First-principles data

crystal, case, functional, remark, soft-mode frequency along b [cm-1], soft-mode share of the ionic permittivity along c
"(N, F) co-doped SrHfO3 perovskite (1 N and 1 F on O sites per 8 f.u.)", "stress-free P1 cell, most stable ordering found, pseudocubic frame with a ≤ b ≤ c", LDA, the same calculation in r2SCAN+rVV10 missed its lab check, 196, 0.09